Simulation summary

rev-vdW-DF2 run on MoI* + * → Mo* + I* on Mo(110), with * a surface site finished: Mo-I distance in the transition state (breaking bond) = 4.18 Å, magnitude of the transition state's imaginary frequency (rigid slab) = 42 cm-1, net Bader charge on the adsorbate in the transition state = -0.51 e, zero-point correction to the forward barrier = 0.00 eV